DFT results

monoclinic zirconia, substitutional La impurity at the Zr site, charge +2, spin 3/2, about C1 symmetry, nucleus: Zr with 7 O at 2.01 to 2.35 Å, 6.66 Å from the atom with the most spin
functional: PBEsol on HSE06 geometries
remark: a lower, rearranged state exists
⁹¹Zr quadrupole coupling constant CQ: -42.8 MHz
spin-up minus spin-down electron count in the atom's Voronoi cell: -0.010 electrons

ordered Hf0.5Zr0.5O2 (space group Pc), substitutional Al impurity at the Zr site, polar orthorhombic phase, Hf and Zr in alternate (001) planes, charge +1, spin 1, about C1 symmetry, nucleus: Zr with 7 O at 2.00 to 2.51 Å, 2.51 Å from the atom with the most spin
functional: DD-PBE0 on HSE06 geometries
remark: a lower, rearranged state exists
⁹¹Zr quadrupole coupling constant CQ: -39.5 MHz
spin-up minus spin-down electron count in the atom's Voronoi cell: -0.007 electrons